First-principles data

Q: What does GGA-PBEsol give for ScGaAlN$_{3}$ [Imm2, no. 44] (-1% biaxial strain in the (001) plane)?
A: The energy relative to the unstrained cell is 3.450 meV/atom and the mean in-plane stress, positive in tension is -5.376 GPa.

Q: What does GGA-PBEsol give for MoAs [P63/mmc]?
A: The lowest optical phonon at the zone centre (negative if imaginary) is 102.9 cm⁻¹.